First-principles data

* Re adatom on a free-standing 1H-NbS2 monolayer containing a single top-layer S vacancy: r2SCAN+rVV10 on rev-vdW-DF2 geometries (remark: not checked against measurements; a trap on the path costs more to leave; from below, a trap on the path costs more to leave; noisy, as this method makes the sheet falsely magnetic) penetration barrier from above, relative to the landing site 1.52 eV, Ea for penetration of the sheet from below, from the landing site 1.21 eV
* one Nb atom on free-standing monolayer InSe with one Se vacancy in the upper face: RPBE on r2SCAN+rVV10 geometries (remark: not checked against measurements; a trap on the path costs more to leave; from below, a trap on the path costs more to leave; the highest hop lies on one face, not in the crossing; assumes that the spin changes freely) penetration barrier from above, relative to the landing site 0.94 eV